First-principles data

compound, space group, system, functional, remark, result
β-Ga₂O₃/β-(Al₀.₇₅In₀.₂₅)₂O₃ on a (−201) β-Ga₂O₃ substrate, -, -, a dielectric-dependent hybrid+SOC, this method failed a lab check: barrier for holes, valence-band offset (first layer minus the second layer) 0.0474 eV
Nb₂CuSi₂, Immm, -, r2SCAN meta-GGA, -, bulk modulus B 198 GPa
hexagonal NbAu₂(10-11)/hexagonal AlN(10-10) stack, -, -, r²SCAN+rVV10, -, shortest film–substrate distance 2.16 angstrom; interface dipole 0.618 eV
I4/mmm In(101) on Fm-3m LiF(100), -, -, r²SCAN+rVV10, this method failed a lab check: work of separation, W_sep 0.278 J/m2
GaAsSb (Sb fraction 0.75)/AlAs on a (110) In₀.₂₇₅Al₀.₇₂₅As substrate, -, -, HSE06+SOC, -, conduction-band offset (second layer minus the first layer) 0.0684 eV; valence-band offset (first layer minus the second layer) 1.37 eV; calculated band gap Eg of the first layer 0.467 eV; calculated band gap Eg of the second layer 1.90 eV
tetragonal V₅Si₃(100)/tetragonal SnO₂(100) stack, -, -, r²SCAN+rVV10, this method failed a lab check: work of separation, W_sep 3.95 J/m2
cubic Fe(100) on an orthorhombic SrSnO₃(010) substrate, -, -, r²SCAN+rVV10 with HSE06 band edges, this method failed a lab check: a barrier's change between two metals on one substrate, n-type barrier height 0.213 eV; p-type barrier height 3.36 eV
Fm-3m CaF2(111) on Cmcm MgTi2O5(001), -, -, r²SCAN+rVV10, -, W_sep 0.685 J/m2; shortest film–substrate distance 1.97 angstrom; interface dipole 0.373 eV
Hf₃Zr₃Os₂, P4/mmm, -, the RPA on formation and cohesion (on r²SCAN's orbitals), from hcp Zr, E_f (RPA) -0.32 eV per atom
Mg₂Zn₂InNS₄, P3m1, (0001) surface plane, r2SCAN meta-GGA, -, E_surf 1.39 J/m2
PbHfO₄, P2₁2₁2, -, r2SCAN meta-GGA, -, formation enthalpy -2.35 eV per atom
δ-NbN(100)/hexagonal WB₂(10-12) stack, -, -, r²SCAN+rVV10, -, W_sep 3.48 J/m2; shortest film–substrate distance 2.12 angstrom; contact potential difference Φ(film) − Φ(substrate) -1.49 eV